First-principles data

Calculations on AlGaP₂ [P4̄m2] (SL with (m, n) = (1, 1)) with PBE (remark: doubtful) yield a conduction-band effective mass of 0.49 mₑ.